DFT results

According to DFT (PBEsol), Sc6O5 (space group C2/m) has an average volume per atom of 12 Å³/atom.